Simulation summary

We ran r²SCAN+rVV10 on Hf$_{0.5}$Zr$_{0.5}$O$_{2}$, tetragonal, S.G. P42/nmc, cation sites 12.5% La and 6.25% Mo (relaxed lattice parameters and positions (zero stress), one Hf$_{13}$Zr$_{13}$La$_{4}$Mo$_{2}$O$_{64}$ SQS, no configurational averaging) (remark: the tetragonal cell is distorted, and is tetragonal only on average) and found that its effective coordination number of Mo is 4.5, its average bond length of Mo is 1.835 Å, its effective coordination number of O is 3.0 and its average bond length of O is 2.116 Å.